- ZrGa3 (112) in I4/mmm, tetragonal, sites: 2: RPA, on RPBE's structures E_ads^RPA(CO) -1.02 eV
- CaSn3 (111) in Pm-3m, cubic: RPA, on RPBE's structures E_ads^RPA(CO) -0.26 eV
- Ta2BeB (100) in P21/m, monoclinic: RPA, on RPBE's structures E_ads^RPA(CO) -3.87 eV
- LaIr3 (0001) in R-3m, rhombohedral: RPA, on RPBE's structures E_ads^RPA(CO) -2.45 eV
- Y2Zr2N3 (31-1) in C2/m, monoclinic: RPA, on RPBE's structures E_ads^RPA(CO) -2.60 eV
- LaNiRuB2 (001) in I-4m2, tetragonal: RPA, on RPBE's structures E_ads^RPA(CO) -1.31 eV
- Re2N (0001) in P63/mmc, hexagonal: RPA, on RPBE's structures E_ads^RPA(CO) -0.85 eV
- Zr3Si2 in P4/mbm, (100) surface: RPA, on RPBE's structures E_ads^RPA(CO) -2.71 eV
- Zr2Ir6B (111) in Fm-3m, cubic, sites: 2: RPA, on RPBE's structures E_ads^RPA(CO) -1.58 eV
- Ru2Be2Ga (100) in P4/mbm, tetragonal: RPA, on RPBE's structures E_ads^RPA(CO) -1.82 eV
- Tm2PdGe (011) in P21/m, monoclinic: RPA, on RPBE's structures E_ads^RPA(CO) -1.24 eV
- Hf3GaN (001) in Cmcm, orthorhombic: RPA, on RPBE's structures E_ads^RPA(CO) -2.46 eV